Simulation summary

Formula  System  Method  Remark  Result
fluorinated anatase TiO2(101), with 10.3 F per nm²  reaction Ti* + 4 F* + 3 Al(CH3)3(g) → Ti vacancy + TiF(CH3)3(g) + 3 AlF(CH3)2(g) at a top Ti atom (originally bonded to 4 O and 2 F), surface area of 1.16 nm² per cell  rev-vdW-DF2//r²SCAN+rVV10  r2SCAN+rVV10 missed its lab check on which materials etch  overall reaction energy per atom removed 3.28 eV
CH3CH2CH2CH3 on Ru(0001)  -  rev-vdW-DF2  this method missed its lab check on binding energies  harmonic free energy of adsorption at 10 Pa (200 °C) 0.58 eV; harmonic free energy of adsorption at 10 Pa (300 °C) 0.81 eV; harmonic free energy of adsorption at 10 Pa (400 °C) 1.04 eV
gas-phase dissociative electron attachment e⁻ + InH(OMe) → In(OMe) + H⁻  -  PBE0-D3(BJ)//ωB97X-D3(BJ)  not checked against measurements  thermochemical threshold energy at 0 K 0.28 eV
aqueous-phase reaction of H3PO4 with Si(SiH3)F2-SiH3 (Si cluster model) that breaks the Si-Si bond  3 additional explicit H₂O, etchant at 1 mol L⁻¹, associative reaction path  ωB97M-V/C-PCM//B3LYP-D4  this method missed its lab check; the change with temperature is unreliable  log10 of the Eyring rate per bond in s⁻¹ (80 °C, 1 mol/L of etchant) -4.1; log10 of the Eyring rate per bond in s⁻¹ (160 °C, 1 mol/L of etchant) -2.9